| formula | space group | case | theory | remark | result |
|---|---|---|---|---|---|
| amorphous ternary oxide containing indium and gallium in a mole ratio of 2 to 1 | - | In atom (bonded to 6 O; to 7 O without the defect; 2.50 Å from the defect) at interstitial H (charge -1; as a hydroxyl; nearest metals In at 2.4 Å, In at 2.5 Å, In at 2.5 Å, In at 2.6 Å and Ga at 3.0 Å) | LAK on r2SCAN geometries | such values missed their lab check, which had only other elements; a learned potential made the glass; metals trap two of the electrons, and in HSE06 such forms are almost never as stable as charge +1; includes a lasting rearrangement of the glass | ¹¹⁵In nuclear quadrupole coupling constant (C_Q) 163 MHz |
| otherwise bare AlN(10-10) | - | reaction Ga(CH3)2* → GaCH3* + CH3* (decomposition of an adsorbed fragment; the group's CH3 moves to a surface Al atom that is three or more bonds from its site, and its Ga atom bonds to a surface N atom that is two bonds from its site) at two bonded surface atoms (Al-H and N-Ga(CH3)2), 1.23 nm² cell | transition-state theory on rev-vdW-DF2//r2SCAN+rVV10 | r2SCAN+rVV10 missed its lab check on barriers | log10 of the rate constant in s⁻¹ at 1100 °C 11.5; log10 of the rate constant in s⁻¹ at 1350 °C 11.6; log10 of the rate constant in s⁻¹ at 1600 °C 11.7 |
| Si(110) with a monolayer of F (one on each outermost Si atom) | - | etch step (*Si)(*SiF)SiF2 + H2O(g) → (*Si)SiF2(OH) + *SiHF (H2O breaking the Si-Si chain bond; once the site has reacted with 1 F2), 1.25 nm² cell | transition-state theory on r2SCAN+rVV10 | this method missed its lab check on barriers | log base 10 of the number of barrier crossings per second per open site from the gas at 25 °C and 1 Torr -15.0; log base 10 of the number of barrier crossings per second per open site from the gas at 250 °C and 1 Torr -7.8; log base 10 of the number of barrier crossings per second per open site from the gas at 600 °C and 1 Torr -3.9; log₁₀[k(25 °C)/s⁻¹] for reaction from the adsorbed complex -12.8; log₁₀[k(250 °C)/s⁻¹] for reaction from the adsorbed complex -2.3; log₁₀[k(600 °C)/s⁻¹] for reaction from the adsorbed complex 3.2 |
| Ru(0001) with a quarter monolayer of atomic oxygen adsorbed at hcp hollows in a (2×2) arrangement | - | surface Ru atom (bonded to O and 9 Ru, and to 2 C and Cr of the adsorbate; 0.9 Å below the adsorbate-free surface's top heavy atom; one of 3 alike) beside intact adsorbed Cr(CO)6, coverage 0.99 per nm² | r2SCAN on r2SCAN+rVV10 geometries | at best metastable, as a reacted form is lower | ground-state Bader charge of Ru 0.35 e; Bader charge on Ru in the core-hole state, including the charge of the hole 0.03 e |
| cubic AsGa | - | point defect Rhᵢ, net spin 1 μB at charge 0 and 0 μB at charge -1 | DFT-r2SCAN | other motions may carry the capture; one vibration describes it poorly; such barriers missed their lab check, and real ones can be far lower | nonradiative hole capture barrier in the Marcus approximation, charge state -1 before capture 0.10 eV |
| vanadium silicide (VSi₂) | P6₂22 | freestanding [2-1-10]-oriented nanowire, 1.17 nm in diameter,, 39 atoms per repeat, as V13Si26, 300 K, current along the wire | DFT-r2SCAN | not checked against measurements; partly reconstructed from the ideal cut; magnetic here, unlike the bulk, perhaps spuriously | ballistic conductance Gb 3.91 G₀; Sharvin conductance per unit area 0.282 ×10¹⁵ S/m²; bulk-normalized ballistic conductance per area 0.691; fraction of bulk conductivity at the same constant scattering time 0.761; relative contribution of the majority spin channel to the total ballistic conductance 55 % |
| free-standing Hf₀.₅Zr₀.₅O₂ slab (parent phase: monoclinic P21/c, orientation: (001), cation layers: 6) | - | Hf and Zr in alternate planes, 2×1 cell, bare, doped with 2 Gd for Hf and 1 O vacancy per 53 Å² cell, dopants in the outermost cation layer at the face with the lower vacuum level before doping | r2SCAN+rVV10 | this method missed its lab check | seg. energy w.r.t. mid-slab (favorable if negative) -0.761 eV per Gd |
| rhombohedral Bi2Te3 | R-3m | Ca on Bi's site | DFT-HSE06 | this method missed its lab check | maximum stable charge state 0.00 e; lower limit of the stable charge states -1 e |
| amorphous In-Zn oxide (In:Zn = 1:1) | - | Zn atom (bonded to 4 O; 3.73 Å from the defect) at an O vacancy (charge +2; the missing O was bonded to 1 In and 2 Zn; nearest metals Zn at 2.1 Å, Zn at 2.1 Å, In at 2.5 Å, In at 3.4 Å and Zn at 3.5 Å) | HSE06 on r2SCAN geometries | such values missed their lab check; a learned potential made the glass | nuclear quadrupole coupling constant C_Q of ⁶⁷Zn 17.3 MHz |
| gas-phase ligand exchange between HfF₄ and SiH₂I₂ to form HfF₃I and SiH₂FI | - | - | PBE0-D3(BJ)//ωB97X-D3(BJ) | not checked against measurements | ΔHr(T = 298 K) -10.6 kJ/mol |
| low-density amorphous InGaZnO₄ (4.75 g/cm³) | - | O atom (neighbours Ga at 1.87 Å (which has 4 O), In at 2.06 Å (3 O), In at 2.18 Å (5 O); 3.45 Å from the defect) at an O vacancy holding one H (charge 0; as H on metal; the missing O was bonded to 2 In and 1 Zn; nearest metals In at 1.6 Å, Zn at 2.4 Å, In at 2.4 Å, Ga at 3.0 Å and In at 3.7 Å) | HSE06 on r2SCAN geometries | not checked against measurements; a learned potential made the glass; it may ionize in a larger cell; this form is never the stable one in HSE06 | ¹⁷O isotropic hyperfine coupling constant -50.9 MHz; ¹⁷O hyperfine coupling Axx (smallest-magnitude principal value) -41.6 MHz; ¹⁷O hyperfine coupling Ayy (intermediate-magnitude principal value) -42.1 MHz; ¹⁷O HFC tensor principal value of greatest magnitude -68.9 MHz |
| 4H-SiC(0001), with one OH on each top Si atom | - | ordered monolayer of the silanetriol C2H8O3Si (O-H* + R-Si(OH)3 → O-Si(OH)2R* + H2O, R = ethyl) | BEEF-vdW on rev-vdW-DF2 geometries | not checked against measurements; on the hexagonally stacked one of this polytype's two terraces; the silanes aren't cross-linked; a small difference, which magnifies errors | reaction energy per additional molecule as coverage goes from 3.49 to 4.07 nm⁻² (negative if favourable) 0.9 eV; reaction energy per additional molecule as coverage goes from 4.07 to 4.88 nm⁻² (negative if favourable) 3.8 eV |
| ordered In₀.₅Al₀.₅P | P-4m2 | point defect W_In | DD-RSH-CAM | - | PL band width W(300 K) for hole capture by the 0 state 0.28 eV |
| clean monoclinic HfO₂(-111) surface | - | band of the antisymmetric Hf-O stretch of O bonded to three Hf (mixed with the antisymmetric Hf-O stretch of O bonded to two Hf; skeletal bend at Hf bonded to seven O; one mode per cell) at the reacting site after the step HfCl3* → HfCl2* + Cl* (earlier: HfCl4 dissociates at its bond to Cl), 1.3 nm² cell | r2SCAN+rVV10 | not checked against measurements; the product may have lower forms; less sure, as it couples to atoms that were held | IR intensity per cell with the field normal to the surface 2.1 km/mol |
| beta-Ga₂O₃ | - | Si_Ga–Ti_Ga complex, charge +1, at a 4-fold site of Ga and a 6-fold site of Ga, Cs symmetry | RPBE at r2SCAN's lattice | - | mean separation of the defect's silicon atom from 4 neighbouring oxygen atoms 1.656 Å |
| reaction Al(CH3CH(CH2)CH3)2(Cp)* → Al(CH3CH(CH2)CH3)(Cp)* + CH3CH(CH2)CH3* on Al/Cu-terminated θ-CuAl2(101) | - | - | r2SCAN+rVV10//rev-vdW-DF2 | the same calculation in rev-vdW-DF2 missed its lab check | ETS − EIS, with the adsorbed reactant as initial state 0.34 eV; saddle-point energy with respect to the gaseous reactant -1.27 eV |